| compound | system | method | remark | shortest Sb-Ti distance from the solute [Å] | shortest Sb-Si distance from the solute [Å] | Bader charge of the Sb solute [e] | Voronoi volume of the Sb solute [Å³] |
|---|---|---|---|---|---|---|---|
| Sb substituting for Si at the coincidence interface of C54 TiSi2(001) with Ru(0001) | most stable site, one solute atom per 0.79 nm², matched at 1:3 surface cells, rotated by 29.9°, Ru strained by 2% and 1.4%, with a the shortest axis and c the longest | r²SCAN | an idealized interface, with no sites tried inside the Ru | 2.63 | 2.69 | -0.61 | 15.6 |